{"compound": "monoclinic ZrO2", "space_group": "P21/c", "system": "F on O's site next to Y on Zr's site, charge -1, spin 1/2, on the O site with 3 Zr at a mean 2.09 Å, about C1 symmetry, nucleus: Zr with 6 O at 2.09 to 2.30 Å and 1 F at 2.18 Å, with the most spin", "method": "DD-PBE0 on HSE06 geometries", "remark": "not checked against measurements", "e²qQ/h (⁹¹Zr) [MHz]": -17.2}